Calculated properties

Formula & Space group & System & Method & Result \\
\hline
Be$_3$Zn$_3$S$_5$Se & P3m1 & -1% biaxial strain in the (0001) plane & r2SCAN & energy relative to the unstrained structure 1.928 meV per atom; avg. in-plane stress (+ = tension) -1.797 GPa \\
K2AgSb & Cmcm & -2.25% uniaxial strain along [100], other dimensions held & vdW-DF3-opt1 & energy relative to the unstrained structure 2.518 meV per atom; axial stress under uniaxial loading (tensile positive) -1.038 GPa \\